{"formula": "Dy2SiTe", "sg": "R-3m", "xc": "r2SCAN meta-GGA", "volume per atom [Å³ per atom]": 27.3}
{"formula": "CoSiP", "sg": "Pmn21", "xc": "DFT (PBE)", "formation energy per atom [eV/atom]": -0.41}
{"formula": "Mg5Ag", "sg": "I4/mcm", "xc": "r2SCAN meta-GGA", "formation energy per atom [eV/atom]": 0.01}
{"formula": "BeAl2C2", "sg": "P6_3/mmc", "xc": "DFT (PBE)", "bulk modulus K [GPa]": 168}
{"formula": "AgAlTe2", "sg": "P4_12_12", "xc": "HSE06 hybrid DFT", "calculated energy band gap [eV]": 2.12, "experiment": "AgAlTe2 (chalcopyrite, I-42d): band gap = 2.2 eV"}
{"formula": "Ba3Ti2Tc2O11", "sg": "Cmm2", "xc": "r²SCAN+U", "D_calc [g/cm³]": 6.35, "energy relative to competing phases [meV per atom]": 33}
{"formula": "SrLaGaO4", "sg": "I4mm", "xc": "r2SCAN meta-GGA", "D_calc [g/cm³]": 6.42, "energy relative to competing phases [meV per atom]": -5, "E_coh [eV/atom]": 5.84, "experiment": "SrLaGaO4 (K2NiF4 type, I4/mmm): density = 6.388 g/cm³"}
{"formula": "RbTaB2O6", "sg": "Pmn2_1", "xc": "DD-r²SCANH with spin-orbit coupling", "DD-r2SCANH minimum direct gap minus fundamental gap [eV]": 0.33}